Simulation summary

Formula  Space group  Theory  Computed energy gap [eV]
CaLi2SiS4  I-42m, No. 121  HSE06  3.73